formula; space group; system; method; remark; result
Ru2Cl3Br3; Pm; +0.5% equibiaxial strain in (001); PBE; doubtful; DOS within ~0.4 eV of E_F 0.617 states/eV per atom
Ru5Co; P-3m1; -; PBE; -; "DOS within ~0.4 eV of E_F 0.978 states/eV per atom; near-E_F spin polarization -5.56 %; largest atomic spin magnetic moment 1.265 μ_B"
Hf3Zr4C2N5; I4mm; -; PBEsol; -; DOS within ~0.4 eV of E_F 0.264 states/eV per atom
Hg4Cr2As3I3; Pm; -; PBEsol; -; "DOS within ~0.4 eV of E_F 0.242 states/eV per atom; near-E_F spin polarization 69.81 %; largest atomic spin magnetic moment 3.774 μ_B"
TaZr4Ti3Si8; Pm; -; PBE; -; DOS within ~0.4 eV of E_F 0.387 states/eV per atom
TaSi6C5Ge2; R3m; -; GFN1-xTB (tight binding); -; DOS within ~0.4 eV of E_F 0.316 states/eV per atom
Ti3Nb3Al2C4; P3m1; -; SCAN; -; DOS within ~0.4 eV of E_F 0.343 states/eV per atom
Pd2Ag7Cu3Sn4; Pm; -3.6% uniaxial strain along [001]; PBEsol; -; "DOS within ~0.4 eV of E_F 0.310 states/eV per atom; uniaxial tensile stress (negative in compression) -2.568 GPa"
Hf5NbC6; C2/m; -; r2SCAN; -; DOS within ~0.4 eV of E_F 0.160 states/eV per atom
Nb3ReS4Se4; P3m1; -2% biaxial strain in the (0001) plane; r²SCAN+D3(BJ); -; "DOS within ~0.4 eV of E_F 0.655 states/eV per atom; total energy per atom referenced to zero strain 12.54 meV atom⁻¹; average of the two in-plane principal stresses (tension taken as positive) -4.862 GPa"
ZrTi4Nb3N8; R3m; +1% [0001] uniaxial strain; LDA; -; "DOS within ~0.4 eV of E_F 0.396 states/eV per atom; total energy per atom referenced to zero strain 1.170 meV atom⁻¹; uniaxial tensile stress (negative in compression) 3.604 GPa"
Cu2SSe; P3m1; +2% equibiaxial strain in (0001); PBEsol; -; "DOS within ~0.4 eV of E_F 0.347 states/eV per atom; total energy per atom referenced to zero strain 7.870 meV atom⁻¹; average of the two in-plane principal stresses (tension taken as positive) 3.607 GPa"